Calculated properties

Formula  Space group  System  Functional  Remark  Result  observed
IrCu  P4/nmm, #129  (100) facet, 10.8 Å film  DFT (r2SCAN)  -  mean distance to the nearest neighbour 2.508 Å; distance between the film's outermost nuclei 9.214 Å; shortest distance between two atoms 2.420 Å  -
B2 VRu  -  (110) facet, 10.5 Å film  HSE12s  -  work function 4.6 eV  -
TaPt<sub>2</sub>S<sub>3</sub>Se<sub>3</sub>  P3m1, #156  neutral vacancy on the Pt sublattice (site 2 of 2), 36-atom cell, from the pure elements  rVV10  -  defect formation energy 3.2 eV  -
RuH  Fm-3m, #225  (110) facet, 7.0 Å film  DFT (PBEsol)  -  surface energy 2.7 J/m²  -
GaSb  Cmc2<sub>1</sub>, #36  -  DFT (r2SCAN)  -  lattice constant a 4.321 Å; lattice constant b 7.483 Å; lattice constant c 7.130 Å; density 5.517 g/cm³; mean distance to the nearest neighbour 2.652 Å; mean distance from Sb to its 4 nearest neighbours 2.655 Å  GaSb (sphalerite, F-43m): density 5.65 g/cm³ (X-ray density)
MgCd<sub>2</sub>HgSe<sub>4</sub>  I-42m, #121  -  PET-OMat-S (machine-learned potential)  -  volume 29 Å³ per atom  -
Rh<sub>2</sub>NiGe  Fm-3m, #225  -  vdW-DF-C09  -  density of states within about 0.2 eV of the Fermi level 1.224 states/eV per atom; mean Fermi velocity 2.008 10⁵ m/s; spin polarisation near the Fermi level -56.87 %; largest spin moment on one atom 0.527 μB  -
CaAu<sub>2</sub>Si<sub>2</sub>  I4/mmm, #139  (100) facet, 12.9 Å film  PBEsol+D3(BJ)  -  density of states within about 0.2 eV of the Fermi level 0.380 states/eV per atom  -
Mg<sub>3</sub>Au<sub>2</sub>Zn<sub>4</sub>  C2/m, #12  Cd substitutional on Zn (next to 2 Au, 6 Mg and 2 Zn), 1 in 16  r2SCAN+SOC  -  density of states within about 0.4 eV of the Fermi level 0.247 states/eV per atom  -
PtAuAg<sub>2</sub>  Pmm2, #25  -  N12  -  density of states within about 0.4 eV of the Fermi level 0.371 states/eV per atom  -
monoclinic Ga<sub>2</sub>S<sub>3</sub>  Cc, #9  Pb substitutional on Ga (site 2 of 2), 1 in 12  PET-OMat-S+D3(BJ) (machine-learned potential)  -  substitution energy 2.1 eV  -
ordered Cd<sub>0.4</sub>Zn<sub>0.6</sub>S  Cm, #8  (010) facet, 7.8 Å film  HISS  -  electron affinity 3.5 eV  -
InSnTe  -  sheet  DFT-LDA  -  ionization potential 5.0 eV  -
Mo<sub>2</sub>CrMn<sub>3</sub>  R-3m, #166  Ni substitutional on Cr, 1 in 4  hybrid DFT (HSE06)  -  density of states within about 0.4 eV of the Fermi level 0.779 states/eV per atom  -
SrPtGe3  I4mm  (100) surface, 9.0 Å film  DFT (r2SCAN)  -  work function 4.0 eV  -
InGa<sub>2</sub>AlSe<sub>4</sub>  P3m1, #156  neutral Ga antisite on the In site (next to 1 Ga and 3 Se), 48-atom cell  B3PW91  -  calculated widest gap near the Fermi level 1.946 eV; calculated gap between filled and empty levels 1.946 eV  -
AlB<sub>2</sub>N<sub>3</sub>  Pm, #6  neutral vacancy on the Al sublattice (site 2 of 2), 48-atom cell  DFT (r2SCAN)  -  net spin moment of the cell 1 μB; largest spin moment on one atom 0.283 μB  -
MgZr<sub>3</sub>  R-3m, #166  (10-10) facet, 9.1 Å film  DFT (r2SCAN)  -  mean distance to the nearest neighbour 3.022 Å; distance between the film's outermost nuclei 8.393 Å; shortest distance between two atoms 2.884 Å  -
KNaMoO<sub>2</sub>F<sub>4</sub>  P4/nmm, #129  (100) facet, 9.0 Å film  HISS  -  calculated smallest direct gap 4.128 eV  -
BaAg<sub>2</sub>BiAs  P4/nmm, #129  -  MACE-MPA-0 (machine-learned potential)  -  energy of formation -0.5 eV per atom  -
HgGeS  P3m1, #156  (11-20) facet, 7.1 Å film  PET-OMat-S (machine-learned potential)  -  surface energy 0.2 J/m²  -
La<sub>6</sub>AsP<sub>2</sub>Te<sub>3</sub>  P-1, #2  neutral P self-interstitial, 36-atom cell, from the pure elements  AM05  doubtful: it includes the strain energy of another functional's geometry  defect formation energy 1.2 eV  -
Y<sub>2</sub>RhSn  P2<sub>1</sub>/m, #11  (100) facet, 5.8 Å film  DFT (PBEsol)  -  calculated band gap 0.0 eV  -
Au<sub>5</sub>Cu<sub>4</sub>Ge  P4/mmm, #123  (101) facet, 6.1 Å film  DFT (r2SCAN)  -  surface energy 1.0 J/m²  -
NbRh<sub>2</sub>Zn  I4/mmm, #139  -  DFT (r2SCAN)  -  lattice constant a 4.083 Å; lattice constant c 6.987 Å; density 10.38 g/cm³; mean distance to the nearest neighbour 2.687 Å; shortest distance between two atoms 2.687 Å  -
Ge<sub>4</sub>Si<sub>3</sub>C<sub>3</sub>  Cm, #8  -  DFT (r2SCAN)  -  calculated gap between filled and empty levels 0.000 eV  -
Zn<sub>3</sub>Se<sub>2</sub>Te  P3m1, #156  neutral Te antisite on the Se site (site 1 of 2), 24-atom cell, from the pure elements  DFT (r2SCAN)  -  defect formation energy 0.6 eV  -
TaNb<sub>4</sub>Ti<sub>2</sub>C<sub>7</sub>  R-3m, #166  N substitutional on C (next to 6 Ti), 14.3% N  r2SCAN+rVV10+SOC  -  density of states within about 0.4 eV of the Fermi level 0.338 states/eV per atom  -
CuAlSSe  Cc, #9  P substitutional on S, 1 in 10  PET-OMat-S (machine-learned potential)  -  substitution energy 1.2 eV  -
BaCu2P2  P4/nmm  neutral H interstitial, 30-atom cell  DFT (PBEsol)  -  density of states within about 0.4 eV of the Fermi level 0.297 states/eV per atom  -
CoPtCu<sub>4</sub>  P-3m1, #164  (10-10) facet, 13.5 Å film  r2SCAN+rVV10  -  density of states within about 0.2 eV of the Fermi level 0.475 states/eV per atom; spin polarisation near the Fermi level -29.93 %; largest spin moment on one atom 1.981 μB  -
Li<sub>2</sub>AgAsS<sub>4</sub>  I-42m, #121  -  DFT (r2SCAN)  -  bulk modulus 40 GPa  -